Computed values

* Al2BeTe3Se [P1]: DFT-HSE06 V/N 27.3 Å³ per atom
* GeSi6C [R3m], +1.6% uniaxial strain along [1-100]: DFT (LDA) D(E) averaged from about 0.2 eV below to about 0.2 eV above E_F 0.037 states/eV per atom, strain energy per atom 2.261 meV per atom, uniaxial stress σ (positive in tension) 2.583 GPa
* PtAlF6 [C2/m], on the lattice of PtInF6: DFT (LDA) (remark: doubtful: the average over energy may be far from the value at the Fermi level itself, and can even change the other way) D(E) averaged from about 0.2 eV below to about 0.2 eV above E_F 0.688 states/eV per atom
* ordered Mg0.25Hg0.75S0.5Te0.5 [R3m], ε_biax = +2% in the (0001) plane: vdW-DF2 strain energy per atom 4.664 meV per atom, mean biaxial stress (tension positive) 1.089 GPa
* PdFeRe [P3m1]: DFT-r2SCAN (remark: not the ground state; doubtful) V/N 13.3 Å³ per atom
* Re8Mo [I4/mmm]: WC D(E) averaged from about 0.2 eV below to about 0.2 eV above E_F 1.032 states/eV per atom
* ordered SrS0.5Se0.5 [P4/mmm], ε_biax = -2.25% in the (110) plane: PBEsol on HSE06 bands+SOC electron mobility (directional average, 300 K) 54.73 cm² V⁻¹ s⁻¹, average electron mobility in the strained plane at 300 K 54.03 cm² V⁻¹ s⁻¹, electron drift mobility at 300 K, perpendicular to the strain plane 56.15 cm² V⁻¹ s⁻¹
* Bi2Te3 [P2_1/m]: SCAN+rVV10 theoretical minimum direct band gap 0.948 eV [experiment: Bi2Te3 (R-3m): smallest direct gap = 0.18 eV]
* anatase TiO2 [I41/amd], +4.5% shear strain between [100] and [001]: AM05 strain energy per atom 2.717 meV per atom, shear stress τ 1.753 GPa
* InKS [P2_1/m], ε_biax = +3% in the (001) plane: DFT-r2SCAN static dielectric constant ε_0 13.1
* Mo3Nb2N5 [P-6m2]: DFT-PBEsol elastic constant C33 766.9 GPa, elastic constant C44 161.8 GPa, Poisson's ratio ν_H in the Hill approximation 0.265, isotropic aggregate V_P 8.425 km/s, isotropic aggregate V_S 4.761 km/s, θ_D from the mean sound velocity 726.9 K
* InB4P4Sb [I-4], on the lattice of GaB4P4Sb: DFT-HSE06 theoretical minimum direct band gap 2.182 eV